gaseous Ru(dmbd)(CO)2, name: dicarbonyl(2,3-dimethylbutadiene)ruthenium / binary-encounter-Bethe (BEB) theory on Hartree-Fock orbitals with an ωB97M-V threshold (remark: not checked against measurements; Hartree-Fock's electronic state may differ from DFT's) / total electron-impact ionization cross section at 8 eV: 0.0348 Å² / total electron-impact ionization cross section at 10 eV: 0.458 Å² / total electron-impact ionization cross section at 12 eV: 1.47 Å² / total electron-impact ionization cross section at 15 eV: 3.42 Å² / total electron-impact ionization cross section at 20 eV: 8.06 Å² / total electron-impact ionization cross section at 30 eV: 15.8 Å²
an isolated pair of neutral H and Hg atoms, lowest electronic state found, head-on collision, by centre-of-mass energy / scalar-relativistic ωB97M-V (remark: not checked against measurements) / distance of closest approach (at 1 eV): 1.319 Å / distance of closest approach (at 3 eV): 1.189 Å / distance of closest approach (at 10 eV): 0.988 Å / distance of closest approach (at 30 eV): 0.778 Å / distance of closest approach (at 100 eV): 0.556 Å / distance of closest approach (at 300 eV): 0.3813 Å
interstitial Ru in amorphous Pd80Si20, relaxation started from the biggest holes in the network, averaged over sites / PBEsol on r2SCAN geometries (remark: the same calculation in r2SCAN missed its lab check; a learned potential made the glass; other atoms move most in some hops; the electronic state varies in some hops; single hops understate the barrier to diffusion) / barrier of the easiest single hop: 1.08 eV
W(NH2)3⁻(g) → W(NH2)2⁻(g) + NH2(g) / ωB97M-V//ωB97X-D3(BJ) (remark: not checked against measurements) / dissociation energy at 0 K: 3.67 eV
otherwise hydrogen-covered silicon (001)-(2×1) surface with SB steps in the rebonded configuration, reaction Si2H6(g) → SiH3* + SiH3* (dissociative adsorption) at the two atoms of the upper terrace's last dimer (bare Si and bare Si), 4.73 nm² slab cell / HSE06-D3(BJ)//r2SCAN+rVV10 with a CCSD(T) cluster correction (remark: r2SCAN+rVV10 missed its lab check on barriers) / activation barrier (from the adsorbed state): 0.66 eV / transition-state energy (relative to the separated reactants): 0.42 eV / reverse barrier: 2.95 eV / overall barrier (largest rise from any state to a later one): 0.66 eV
H-terminated GaN(0001) apart from the reaction site, reaction NH2* + H* → NH* + H2(g) (elimination from an adsorbed fragment; the group's H leaves with the other site's H) at two neighbouring top atoms (Ga-NH2 and Ga-H), three out of four top-layer atoms carry H, 1.05 nm² simulation cell / r2SCAN+rVV10 (remark: the surface rearranged as it relaxed) / zero-point correction to the activation barrier: -0.15 eV / zero-point correction to the reaction energy (to the separated products): -0.26 eV
amorphous InGaZnO4 with a low mass density of 5.53 g cm⁻³, O atom (bonded to 4 In; 3.59 Å from the defect) at an O vacancy holding one H (charge +1; as H on metal; the missing O was bonded to 2 In and 1 Zn; nearest metals In at 2.1 Å, In at 2.1 Å, Zn at 2.7 Å, Zn at 3.6 Å and Zn at 3.6 Å) / r2SCAN meta-GGA (remark: such values missed their lab check; a learned potential made the glass) / quadrupole coupling C_Q of ¹⁷O: 2.22 MHz / field-gradient asymmetry η: 0.53
MoN (space group Pnma), H migration by the interstitial mechanism, at the highest saddle for diffusion in three dimensions, H next to 1 N / r2SCAN meta-GGA / shortest H-N distance: 1.30 Å / distance of H from the nearest ideal N site: 1.13 Å / length of H's hop: 0.95 Å
clean (110) surface of tungsten, MoO2Cl2 adsorbed on a full inhibitor layer of bis(dimethylamino)dimethylsilane (bound by SiMe2(NMe2)2 → SiC4H12N* + C2H6N*; 1.3 per nm²), lateral cell area: 1.48 nm² / optB88-vdW//r2SCAN+rVV10 (remark: not checked against measurements) / molecular adsorption energy (negative if bound): -2.95 eV
Si(001)-2×1 surface with a single subsurface P atom beneath the reactive site, otherwise clean, reaction PH2* → PH* + H* (decomposition of an adsorbed fragment; the group's H moves to a surface Si atom that is two bonds from its site, and its P atom bonds to a surface Si atom that is two bonds from its site) at the two atoms of one dimer (Si-PH2 and Si-H), 2.36 nm² slab cell / transition-state theory on rev-vdW-DF2//r2SCAN+rVV10 (remark: r2SCAN+rVV10 missed its lab check on barriers; a bare dimer is flat rather than buckled in some state) / log10 of the rate constant of crossing the barrier in s⁻¹ (400 °C): 7.1 / log10 of the rate constant of crossing the barrier in s⁻¹ (600 °C): 8.3 / log10 of the rate constant of crossing the barrier in s⁻¹ (800 °C): 9.1 / log10 of the rate constant of crossing the barrier in s⁻¹ (1000 °C): 9.7
polar o-phase (Pca21) ZrO2 (011) film with 16 layers of metal ions and vacuum on both sides, bare slab, polar direction along c, face labels follow the polarization of the bulk-truncated structure / r2SCAN+rVV10 (remark: not checked against measurements; the film left that phase as it relaxed, and what it became depends on the search) / mean cation Bader charge in cation layer 1 (counted from the polarization's positive face): 2.62 e / mean cation Bader charge in cation layer 2 (counted from the polarization's positive face): 2.64 e / mean cation Bader charge in cation layer 3 (counted from the polarization's positive face): 2.66 e / mean cation Bader charge in cation layer 4 (counted from the polarization's positive face): 2.67 e / mean cation Bader charge in cation layer 5 (counted from the polarization's positive face): 2.67 e / mean cation Bader charge in cation layer 6 (counted from the polarization's positive face): 2.67 e
MgO (space group Fm-3m), point defect Nb_Mg, 1×10²⁰ cm⁻³ of defects in the +3 charge state, neglecting phonon-carrier scattering / HSE06 (partly with r2SCAN force constants) + T-matrix and Boltzmann transport (remark: the same calculation in r2SCAN missed its lab check on dopants that give free carriers; the defect's scattering is probably a little low) / reduction of the lattice thermal conductivity at 300 K: 31 % / added thermal resistivity at 300 K: 8.3 m K/kW